Relaxed structures from a DFT study of these cases:
- an O vacancy with added 2 H near the interface of orthorhombic Hf0.5Zr0.5O2(100) on amorphous SiO2
- an O vacancy near the interface of orthorhombic Hf0.5Zr0.5O2(100) on amorphous SiO2

They can include metastable forms and reference structures, such as a clean host or a free molecule. Learned potentials proposed many of the starting structures, and made any amorphous part.

A periodic cell (Hf25O174Si37Zr25), relaxed in r2SCAN:
261
Lattice="11.3069 0 0 0.0483 11.343 0 0 0 25.8547" pbc="T T T"
O 11.21 10.274 0.012
O 6.754 1.067 0.139
O 2.898 6.008 0.146
O 4.967 7.65 0.206
O 7.287 8.839 0.23
O 9.33 1.883 0.263
O 0.365 6.78 0.296
O 4.898 4.113 0.383
O 2.469 10.92 0.352
Zr 2.446 1.844 0.933
Zr 9.137 4.122 0.926
Hf 1.115 4.973 0.925
Hf 3.579 9.3 1.039
Zr 11.32 8.608 1.168
Hf 5.936 2.778 1.341
Zr 4.67 5.839 1.277
Zr 6.859 10.693 1.253
Hf 10.49 0.614 1.417
Hf 8.256 7.4 1.379
O 8.825 10.739 1.717
O 4.278 1.592 1.754
O 10.942 3.684 1.803
O 6.623 6.195 1.833
O 1.887 8.443 1.858
O 0.966 1.092 2.441
O 7.716 3.321 2.409
O 2.054 3.416 2.419
O 5.345 10.086 2.384
O 9.939 7.928 2.538
O 3.238 5.588 2.65
O 8.925 5.611 2.56
O 4.188 7.919 2.637
O 6.51 1.024 2.725
O 11.066 10.238 2.666
O 0.729 6.123 2.913
O 7.511 8.678 2.942
O 5.316 4.029 2.985
O 3.037 10.723 3.007
O 9.813 1.619 3.09
Zr 4.624 0.511 3.601
Zr 0.29 2.857 3.599
Zr 7.089 5.118 3.632
Zr 2.451 7.332 3.602
Zr 9.298 9.7 3.704
Hf 5.677 8.594 3.942
Hf 7.976 1.817 4.002
Hf 3.457 4.083 4.005
Hf 10.336 6.304 3.995
Hf 1.285 10.888 3.964
O 3.52 1.99 4.434
O 5.848 6.534 4.444
O 10.358 4.242 4.492
O 1.269 8.797 4.476
O 8.118 11.104 4.503
O 0.535 1.288 5.015
O 7.323 3.561 5.044
O 9.6 8.096 5.037
O 5.093 10.342 5.013
O 2.781 5.819 5.111
O 1.707 3.561 5.216
O 8.499 5.834 5.2
O 3.97 8.088 5.242
O 6.21 1.301 5.318
O 10.742 10.389 5.254
O 9.194 2.019 5.741
O 4.713 4.255 5.699
O 0.213 6.524 5.699
O 6.991 8.814 5.653
O 2.503 11.085 5.698
Zr 2.337 1.807 6.273
Zr 9.137 4.088 6.284
Zr 4.604 6.353 6.268
Zr 0.105 8.636 6.256
Zr 6.883 10.895 6.274
Hf 10.397 0.639 6.596
Hf 5.89 2.884 6.649
Hf 1.396 5.141 6.645
Hf 8.153 7.432 6.573
Hf 3.682 9.685 6.597
O 10.981 3.978 7.146
O 6.462 6.234 7.087
O 1.96 8.56 7.109
O 4.169 1.741 7.167
O 8.712 10.838 7.152
O 0.857 1.135 7.588
O 9.922 7.962 7.626
O 5.436 10.242 7.647
O 7.656 3.44 7.709
O 3.179 5.662 7.685
O 8.813 5.697 7.827
O 4.312 7.988 7.847
O 11.069 10.225 7.813
O 2.025 3.4 7.926
O 6.561 1.167 7.967
O 0.783 6.273 8.328
O 7.543 8.57 8.308
O 9.796 1.758 8.41
O 5.268 3.958 8.409
O 3.094 10.822 8.36
Zr 0.207 2.897 8.943
Zr 6.973 5.232 8.902
Zr 2.538 7.445 8.869
Zr 9.247 9.751 8.875
Zr 4.778 0.652 8.955
Hf 1.248 10.84 9.133
Hf 10.24 6.438 9.168
Hf 7.962 1.942 9.342
Hf 3.453 4.054 9.339
Hf 5.732 8.719 9.277
O 1.236 8.781 9.632
O 5.723 6.621 9.666
O 10.336 4.371 9.805
O 3.556 1.981 9.974
O 8.309 11.289 9.953
O 0.657 1.226 10.105
O 9.637 8.172 10.222
O 2.755 5.84 10.25
O 5.182 10.475 10.251
O 7.33 3.72 10.406
O 8.44 5.997 10.389
O 10.742 10.398 10.353
O 3.922 8.221 10.53
O 6.216 1.472 10.625
O 1.629 3.561 10.62
O 7.055 8.966 10.926
O 4.689 4.312 11.042
O 0.034 6.565 11.007
O 9.196 2.223 11.135
O 2.289 10.851 11.112
Zr 4.486 6.421 11.442
Zr 0.174 8.687 11.439
Zr 2.211 1.569 11.51
Zr 9.074 4.3 11.488
Hf 10.036 0.433 11.662
Zr 6.779 10.979 11.676
Hf 1.264 5.286 11.847
Hf 8.275 7.581 11.825
Hf 5.938 3.064 12.107
O 6.421 6.403 12.144
O 1.872 8.244 12.276
Hf 3.396 9.529 12.296
O 10.898 4.011 12.509
O 0.303 1.5 12.611
O 8.507 11.128 12.585
O 3.04 5.826 12.833
O 9.926 8.211 12.875
O 11.02 10.354 12.94
O 3.511 1.003 12.956
O 8.815 5.834 12.988
O 6.125 1.287 13.138
O 5.209 10.403 13.089
O 7.483 3.834 13.226
O 4.651 7.772 13.173
O 1.927 3.295 13.262
Si 0.312 2.892 13.41
O 7.328 8.321 13.517
O 4.566 3.438 13.575
Si 6.144 7.271 13.559
Si 4.832 0.52 13.78
O 0.827 5.874 13.771
Si 10.374 9.305 14.012
Si 7.847 5.18 14.141
O 2.739 9.884 14.158
Si 2.306 6.14 14.321
Si 3.193 3.525 14.381
O 6.524 6.056 14.609
O 0.343 8.735 14.81
O 11.072 2.705 14.869
O 9.242 9.624 15.123
O 2.916 4.901 15.175
O 2.575 7.461 15.186
Si 1.914 8.947 15.167
O 4.791 0.681 15.406
O 2.884 2.358 15.467
O 8.728 4.994 15.479
O 0.394 0.296 15.96
Si 11.096 1.77 16.187
Si 4.125 1.839 16.361
O 9.557 7.364 16.434
O 5.078 3.163 16.527
O 9.541 1.576 16.585
Si 9.253 8.954 16.616
Si 9.445 5.777 16.716
O 1.831 9.562 16.684
O 10.839 5.013 17.041
Si 0.591 10.5 17.132
O 0.577 2.628 17.308
O 7.524 3.082 17.299
O 7.828 9.152 17.415
O 10.495 9.688 17.383
Si 6.065 3.588 17.738
Si 8.722 2.171 17.84
O 3.698 1.402 17.868
Si 11.114 3.81 18.108
O 6.124 5.163 18.138
O 8.665 5.58 18.102
O 0.906 11.332 18.488
O 8.093 0.941 18.663
O 9.759 3.096 18.689
Si 7.111 8.918 18.882
O 5.593 2.748 19.036
Si 7.367 5.813 18.996
O 5.495 9.062 19.164
Si 4.283 1.85 19.333
O 0.696 4.326 19.325
O 7.345 7.385 19.292
O 1.305 6.903 19.671
O 7.823 9.959 19.895
Si 8.473 0.066 19.963
Si 0.346 10.953 19.957
O 4.743 0.533 20.123
O 0.579 9.375 20.064
O 10.098 11.258 20.062
O 3.323 2.662 20.376
O 7.503 5.058 20.412
Si 1.191 5.437 20.355
O 3.114 8.734 20.39
Si 1.58 8.237 20.556
Si 4.721 8.793 20.588
O 2.659 5.102 20.907
O 1.016 0.445 21.119
O 5.109 4.368 21.185
O 8.008 0.884 21.251
O 5.22 7.438 21.329
Si 3.598 3.91 21.412
O 0.209 5.524 21.645
Si 4.718 0.159 21.704
Si 6.611 4.615 21.682
O 5.1 9.932 21.683
O 1.113 7.938 22.084
O 7.243 3.254 22.254
O 3.289 0.414 22.352
Si 7.264 1.658 22.419
Si 1.719 0.656 22.543
O 5.772 1.052 22.541
O 6.529 5.767 22.821
Si 0.484 6.62 22.814
Si 5.492 7.016 22.874
O 3.408 3.673 23.01
O 1.425 2.138 23.128
O 4.115 6.671 23.634
O 10.43 6.779 23.663
O 6.197 8.216 23.727
O 1.251 10.925 23.653
O 8.12 1.393 23.771
O 1.641 6.197 23.845
Si 2.537 2.853 24.111
Si 2.852 6.94 24.647
O 3.335 1.732 24.942
O 2.684 8.472 25.138
Si 5.904 8.677 25.231
Si 1.162 11.104 25.241
Si 7.952 1.904 25.268
Si 10.216 6.447 25.251
O 1.898 3.588 25.464
O 10.71 4.797 25.499
O 7.46 3.408 25.621
O 5.232 10.104 25.61
O 0.616 1.23 25.765
O 8.666 5.902 25.794
O 9.709 7.992 25.839
